1. InGaZnO4 (space group P2/m), (F_{i}–Al_{Ga}) defect complex, cation-ordered structure, total magnetic moment 1 μB for q = 0 and 0 μB for q = -1: HISS (remark: the carrier changes its orbital on the way; from an extrapolated curve; such barriers missed their lab check, and real ones can be far lower) classical hole-capture energy barrier from the crossing of the configuration-coordinate curves, initial charge -1 0.00 eV